NiB3P5 (Pmma); PBE; density 3.59 g/cm³; energy above competing phases 70 meV/atom; cohesive energy 4.90 eV/atom; states at Fermi level 0.21 per eV per atom